Computed values

Co5Al4Ge in P4/mmm by HSE06 -> net magnetization 0.26 μB per atom
SrCoF6 in R-3m, no. 166 by r2SCAN -> net magnetization 0.62 μB per atom
Pu2SOF2 in P-4m2 by HSE06 -> net magnetization 1.67 μB per atom
RbAmO2F2 in R-3m, no. 166, +1.5% biaxial strain in the (11-20) plane by PBEsol -> net magnetization 0.67 μB per atom
MnIn2SnO6 in R3, no. 146, +3% biaxial strain in the (10-10) plane by PBEsol -> net magnetization 0.49 μB per atom
WRu in Pm-3m, no. 221, on the lattice of TiRu by mBEEF -> net magnetization 0.44 μB per atom
LaY2Co4Ga2 in C2/m, no. 12, +2.25% uniaxial strain along [001] by GAM -> net magnetization 0.47 μB per atom
Ti2Co4Al3 in P-3m1 by HSEsol -> net magnetization 0.56 μB per atom
VF3 (vanadium(III) fluoride), freestanding sheet by PBEsol -> net magnetization 0.50 μB per atom
Cr2Se3 (chromium(III) selenide) in P-31c, no. 163 by HSE06 -> net magnetization 1.20 μB per atom
Co7Ge in Fm-3m, no. 225 by HSE06 -> net magnetization 1.46 μB per atom
MgFeRh4Al2 in P4/mmm, no. 123 by LDA -> net magnetization 0.54 μB per atom